r2SCAN meta-GGA run on Ti2S3 (space group P21/m) finished: states at the Fermi level = 0.28 per eV per atom